α-cristobalite SiO2(101) surface with 4.9 single silanol groups/nm², reaction In-O-H* + ZrCl4 → In-O-ZrCl3* + HCl (next cycle's ligand exchange; following O-H* + InMe3 → O-InMe2* + CH4 and then O-InMe2* + H2O → O-InMe(OH)* + CH4 and then O-InMe(OH)* + H2O → O-In(OH)2* + CH4; the grafted In is bonded to one O and one OH of the surface), slab area 1.63 nm² per cell | HSE06-D3(BJ)//r²SCAN+rVV10 (remark: the starting surface has a lower form) | calculated gap of the thin slab with its surface states (before the step): 6.17 eV | highest occupied level of the slab (before the step, relative to vacuum): -8.52 eV | lowest unoccupied level of the slab (before the step, relative to vacuum): -2.35 eV | calculated gap of the thin slab with its surface states (at the transition state): 5.18 eV | calculated gap of the thin slab with its surface states (after the step, with any gaseous product gone): 5.27 eV | highest occupied level of the slab (after the step, with any gaseous product gone, relative to vacuum): -8.54 eV